Computed values

Calculations on the extrinsic stacking fault on (111) in GaP (F-43m) with LDA on r²SCAN geometries yield a fault-induced potential step ΔV (electron potential energy), crossing towards the cation face of -0.020 eV.

With PBEsol on r²SCAN geometries, we obtain for the (3,1) single Shockley-type stacking fault on (0001) in SiC (P6_3mc) (4H polytype, Zhdanov numbers counted towards the Si face, under 3% compressive strain along the plane's normal, counting the work against that constant stress) a fault-induced potential step ΔV (electron potential energy), crossing towards the cation face of -0.007 eV.